DFT results

Calculations on Ba₂ZrTiN₄ (P4mm) with r2SCAN yield a vibrational frequency with the highest IR intensity of 357 1/cm, a band strength A of the most intense IR absorption of 7583 km/mol, an infrared intensity sum of 13653 km/mol and a highest polar longitudinal optical phonon frequency of 820 1/cm.
With r2SCAN and HSE06, we obtain for SrGd₂O₄ (Fd3̄m) a vibrational frequency with the highest IR intensity of 243 1/cm, a band strength A of the most intense IR absorption of 3102 km/mol, an infrared intensity sum of 5214 km/mol and a highest polar longitudinal optical phonon frequency of 544 1/cm.
With r2SCAN, we obtain for SrCaYBiO₆ (P1̄) a vibrational frequency with the highest IR intensity of 554 1/cm, a band strength A of the most intense IR absorption of 893 km/mol, an infrared intensity sum of 7928 km/mol and a highest polar longitudinal optical phonon frequency of 665 1/cm.
Calculations on Ba2CaIn2O6 (I4/mmm) with r2SCAN yield a vibrational frequency with the highest IR intensity of 603 1/cm, a band strength A of the most intense IR absorption of 1791 km/mol, an infrared intensity sum of 7322 km/mol and a highest polar longitudinal optical phonon frequency of 669 1/cm.